Simulation summary

DFT-HSE06 gives substitutional C on the N site (CN) (next to 2 Ga and 2 In) in ordered In0.2Ga0.8N (space group Imm2) (site fraction 1/15) an energy of substitution of 3.32 eV.
r2SCAN+rVV10 predicts that F substituting for S in NbS (space group P-3m1) (1 in 18) has an energy of substitution of -0.52 eV.
DFT-r2SCAN gives substitutional P on the Se site (PSe) in parkerite-type Rh3Bi2Se2 (site fraction 1/8) a density of states within about 0.4 eV of the Fermi energy of 0.472 states/eV per atom.
TASK gives Ga3AlAs2Sb2 (space group Cmm2) a calculated width of the largest electronic gap close to EF of 0.879 eV and a calculated occupied-unoccupied gap of 0.879 eV.